Computed values

formula	symmetry	method	400–700 nm absorption cross section per volume of a sphere in water in the small-particle limit [μm²/μm³]	700–1350 nm absorption cross section per volume of a sphere in water in the small-particle limit [μm²/μm³]
SnNb4B2P	P-6m2	r2SCAN meta-GGA	11	4.1